| compound | case | method | remark | ⁷¹Ga C_Q [MHz] | asymmetry parameter η of the electric field gradient tensor |
|---|---|---|---|---|---|
| non-crystalline InGaZnO4 formed by cooling at 270 kelvin per picosecond | Ga atom (bonded to 4 O; 2.89 Å from the defect) at an O vacancy (charge +2; the missing O was bonded to 1 In, 1 Ga and 1 Zn; nearest metals In at 2.6 Å, Zn at 2.7 Å, Zn at 2.8 Å, Ga at 2.9 Å and In at 3.1 Å) | r2SCAN meta-GGA | such values missed their lab check; a learned potential made the glass; includes a lasting rearrangement of the glass | 17.7 | 0.56 |